TiCo2Ga3 [Cmcm]
functional: r2SCAN
E_f: -0.23 eV atom⁻¹

RbScS2 [R-3m]
functional: HISS
calculated smallest direct gap: 4.240 eV

TaCl3Br [C2/m]
functional: OFR2
remark: doubtful
orientationally averaged effective hole mass (harmonic average): 8.608 m₀

LaPt2PdSi2 [P-3m1]
functional: HSEsol
calculated bandgap energy: 0.00 eV